| Crystal | Symmetry | Method | Reflectivity at 450 nm [%] | Reflectivity at 550 nm [%] | Reflectivity at 633 nm [%] | Reflectivity at 650 nm [%] |
|---|---|---|---|---|---|---|
| hexagonal Hf₆InSb₂ | #189 | r²SCAN | 42 | 58 | 57 | 58 |
| tetragonal HfRh₄Zn₂Ge | #123 | r²SCAN | 50 | 53 | 47 | 47 |
| rhombohedral Mg₃Rh₃Sn | #166 | r²SCAN | 57 | 63 | 59 | 58 |
| BaIrZn3 | P4/nmm | r²SCAN | 37 | 30 | 24 | 21 |
| orthorhombic La₃YS₄ | #65 | r²SCAN | 25 | 33 | 65 | 69 |
| rhombohedral NiPd₃Sb₈ | #148 | r²SCAN | 65 | 63 | 65 | 64 |
| ZrNb7 | R-3m | r²SCAN | 56 | 51 | 55 | 57 |
| orthorhombic Ba₂Pt₃Ga₅ | #72 | r²SCAN | 45 | 54 | 59 | 60 |
| tetragonal Ca₂Ni₄Sb₃As | #115 | r²SCAN | 34 | 40 | 49 | 52 |
| TaPd6Ga | P4/mmm | r²SCAN | 62 | 61 | 60 | 61 |
| tetragonal Y₅Rh₂Ge | #140 | r²SCAN | 49 | 48 | 52 | 53 |
| Sr10As4O3 | I4/mmm | r2SCAN+rVV10 | 26 | 16 | 9 | 8 |
| orthorhombic ordered Hf₀.₅Zr₀.₅Si | #26 | r²SCAN | 43 | 48 | 53 | 53 |
| monoclinic Sc₂Nb | #12 | r²SCAN | 58 | 60 | 60 | 60 |
| orthorhombic Sc₇Co₂S₂ | #44 | r²SCAN | 46 | 47 | 47 | 47 |
| orthorhombic Y₄AuCSb | #63 | r²SCAN | 40 | 42 | 40 | 40 |